| Crystal | Case | Theory | Remark | Result |
|---|---|---|---|---|
| decomposition of SiHCl3* into SiCl3* and H* over Si/Ti-terminated TiSi2(131) in the C54 phase (lattice constants ordered a < b < c) | - | RPBE//rev-vdW-DF2 | not checked against measurements | ΔEr (each adsorbed species calculated separately) -1.06 eV |
| elementary step CH3NC(CH3)O* + * → CH3NC(CH2)O* + H* on Ru(10-11) | - | optB88-vdW//rev-vdW-DF2 | not checked against measurements | ΔEr (each adsorbed species calculated separately) -0.17 eV |
| amorphous SiO2 with 4.1 OH/nm² | reaction O-H* + MoO2Cl2 → O-MoO2Cl* + HCl at a full inhibitor layer of butanoic acid (bound by nPrCOOH + OH* → C4H7O2* + H2O; 3.4 per nm²), 1.45 nm² periodic slab model | HSE06-D3(BJ)//r2SCAN+rVV10 | not checked against measurements; one patch of a glass that a learned potential made; the slab has a lower form | reaction energy to the adsorbed products, relative to the separated reactants 0.77 eV |
| otherwise H-covered Si(001)-2×1 | reaction Cl* + H* → HCl(g) (recombinative desorption) at neighbouring atoms of two dimers in one row (Si-Cl and Si-H), 2.36 nm² cell | HSE06-D3(BJ)//r2SCAN+rVV10 | not checked against measurements | reaction energy to the separated products 3.15 eV |
| the reaction CH2NH* → CH2* + NH* on N-terminated ε-TaN(10-11) | - | r2SCAN+rVV10//rev-vdW-DF2 | not checked against measurements | ΔEr (each adsorbed species calculated separately) -0.71 eV |
| amorphous HfO2 with 6.7 OH per nm² | reaction [CH3S]* + Hf(NMe2)4 → NMe2* + [CH3S]Hf(NMe2)3 (Hf(NMe2)4 = tetrakis(dimethylamido)hafnium) at a full inhibitor layer of methanethiol (bound by MeSH + OH* → CH3S* + H2O; 3.3 per nm²), less one molecule per cell,, 1.19 nm² cell | ωB97M-V//r2SCAN+rVV10 | not checked against measurements; one patch of a glass that a learned potential made | reaction energy including product desorption, relative to the separated reactants 0.21 eV |
| Mo(110) (clean surface) | reaction benzotriazole → C6H5N3* (with its ring open), 1.12 nm² periodic slab model | rev-vdW-DF2//r2SCAN+rVV10 | not checked against measurements | reaction energy to the adsorbed products, relative to the separated reactants -4.50 eV |
| Cu(111) (clean surface) | reaction RuO4 → RuO3* + O*, 0.88 nm² periodic slab model | optB88-vdW//r2SCAN+rVV10 | not checked against measurements | reaction energy from the separated reactants to the adsorbed products, with the surface annealed -2.28 eV |
| elementary step CH3NHCHC* + * → CH2NHCHC* + H* on Ni(111) | - | r2SCAN+rVV10//rev-vdW-DF2 | not checked against measurements | ΔEr (each adsorbed species calculated separately) 0.37 eV |
| amorphous Si3N4 with 4.3 NH2 and 4.3 NH per nm² | reaction aniline → NHPh* + H* (by N-H scission, opening one of the surface's Si-N bonds), 1.16 nm² cell | r2SCAN+rVV10 | not checked against measurements; its edge-sharing tetrahedra may be unusually reactive; one patch of a glass that a learned potential made; the slab has a lower form | reaction energy to the adsorbed products, relative to the separated reactants -0.73 eV |
| the reaction NH* → H* + N* on Si/Ti-terminated Ti5Si3(0001) | - | optB88-vdW//rev-vdW-DF2 | not checked against measurements; the program warned about an electronic state | ΔEr (each adsorbed species calculated separately) -1.23 eV |
| hydroxylated monoclinic ZrO2(-111), with 4.5 bridging OH per nm² | reaction Hf(MeCp)2Me(OMe) → Hf(MeCp)2(OMe)* + Me* (Hf(MeCp)2Me(OMe) = methoxo(methyl)bis(methylcyclopentadienyl)hafnium), 1.33 nm² cell | HSE06-D3(BJ)//r2SCAN+rVV10 | not checked against measurements | reaction energy to the adsorbed products, relative to the separated reactants -1.77 eV |
| amorphous Al2O3 with 7.2 OH/nm² | reaction O-H* + Mo(PhEt)2 → O-Mo(PhEt)(PhEt·H)* (Mo(PhEt)2 = bis(ethylbenzene)molybdenum) at a full inhibitor layer of acetic acid (bound by AcOH + OH* → C2H3O2* + H2O; 5.4 per nm²), 1.11 nm² periodic slab model | HSE06-D3(BJ)//r2SCAN+rVV10 | not checked against measurements; a spectator ligand has slipped on or left its metal; one patch of a glass that a learned potential made; the reference layer relaxed to a lower form; the slab has a lower form | reaction energy to the adsorbed products, relative to the separated reactants 2.69 eV |
| CH3N(C)CH2C* → CH3NC* + CH2C* on Al/Co-terminated CoAl(110) | - | RPBE//rev-vdW-DF2 | not checked against measurements | ΔEr (each adsorbed species calculated separately) -0.11 eV |
| AlN (amorphous) | reaction Al-N + NH3 → Al-NH2 + H-N of one molecule with one Al-N bond, for one 2.06 Å bond chosen for a low-energy transition state, attacked Al bonded to 5 N, leaving N bonded to 4 Al at 99°, 116° and 137° to that bond | PBE0-D3(BJ) on r2SCAN+rVV10 geometries | the same calculation in r2SCAN+rVV10 missed its lab check on reaction energies; a learned potential made the glass; other bonds change too; the search is unsure in glasses with a metal | ΔrE relative to the infinitely separated molecule and glass, negative if exoergic -0.01 eV |
| dissociation of adsorbed AlH3I into adsorbed AlH3 and an adsorbed I atom on Al-terminated γ-TiAl(110) | - | r2SCAN+rVV10//rev-vdW-DF2 | this method puts whole depositions too far uphill; a bond is so stretched that an adsorbate may be little more than its pieces; the slab's lower magnetic state isn't used | ΔEr (each adsorbed species calculated separately) 0.56 eV |